* Fe3Ni2 (C2/m): EAM (force field) G_VRH 86.43 GPa, Hill-averaged Young's modulus 228.3 GPa [lab value: Fe0.60Ni0.40 (alloy, Fm-3m): shear modulus 72 GPa (paramagnetic-state modulus)]
* orthorhombic ordered In0.5Al0.5As0.75Sb0.25 (Amm2): GGA-PBEsol G_VRH 29.42 GPa, Hill-averaged Young's modulus 75.59 GPa, highest Γ-point phonon frequency of the simulation cell 341.9 cm^-1, Voigt-Reuss-Hill Poisson ratio ν_VRH 0.285, empirical Vickers hardness estimate 4.442 GPa, polycrystalline P-wave velocity 4.488 km s⁻¹